Simulation summary

## GaAl4As2Sb3 (R3m)
DFT (PBEsol) results
Voigt–Reuss–Hill shear modulus: 32.76 GPa
Young's modulus (Voigt–Reuss–Hill average): 82.94 GPa
second-order elastic constant C11: 108.0 GPa
second-order elastic constant C12: 36.69 GPa

## NbRuN (niobium ruthenium nitride) (P4/nmm)
PET-OMat-S (machine-learned potential) results
Voigt–Reuss–Hill shear modulus: 149.1 GPa
Young's modulus (Voigt–Reuss–Hill average): 378.5 GPa
second-order elastic constant C11: 458.0 GPa
second-order elastic constant C12: 264.5 GPa
second-order elastic constant C13: 150.5 GPa
second-order elastic constant C33: 434.2 GPa

## Sr2MoWO6 (strontium molybdenum tungsten oxide) (C2/m)
PET-OMat-S (machine-learned potential) results
Voigt–Reuss–Hill shear modulus: 41.97 GPa
Young's modulus (Voigt–Reuss–Hill average): 115.3 GPa
highest zone-center phonon frequency of the computed cell: 765.7 cm-1
mixing energy relative to SrMoO3 and SrWO3 in the Imma structure: -58.73 meV/atom
VRH Poisson's ratio: 0.373
longitudinal sound velocity vl (polycrystalline): 5.558 km/s

## Y3Au2Ge4 (C2/m)
PET-OMat-S (machine-learned potential) results
Voigt–Reuss–Hill shear modulus: 39.65 GPa
Young's modulus (Voigt–Reuss–Hill average): 102.5 GPa
VRH Poisson's ratio: 0.293
longitudinal sound velocity vl (polycrystalline): 4.081 km/s
transverse sound velocity vt of the polycrystalline aggregate: 2.210 km/s
θD from the mean sound velocity: 263.6 K